{"compound": "TiHfO₄ (100) surface", "space_group": "I-4m2", "system": "5.9 Å film", "method": "HSE06 hybrid DFT", "calculated electronic band gap [eV]": 4.12, "lab value": "TiHfO4 (orthorhombic, Pbcn): optical gap 3.42 eV (film, as deposited, indirect allowed transition, XPS Hf:Ti 0.48:0.52, optical absorption)"}
{"compound": "YBr", "space_group": "P-3m1", "system": "free-standing 2D crystal, 3 layers", "method": "r2SCAN+SOC", "calculated electronic band gap [eV]": 0.00}